## NdUBr6 in Amm2
r2SCAN+rVV10 results
U site magnetic moment without 4f moments: 2.75 μ_B

## Tb2Ti3Si4 in P41212
DFT-r2SCAN results
Tb site magnetic moment without 4f moments: 0.04 μ_B